First-principles data

phonons alone in PBEsol, with the spins held in order, at 300 K predicts that CoMn₃B₄ [Amm2, #38] has a phonon-limited mean free path of electrons at 300 K of 3.4 nm and a phonon-limited resistivity at 300 K of 44.39 μΩ cm. phonons alone in PBEsol, with the spins held in order, at 300 K gives AlCo₆Fe₅ [Immm, #71] a phonon-limited mean free path of electrons at 300 K of 40.7 nm and a phonon-limited resistivity at 300 K of 3.70 μΩ cm.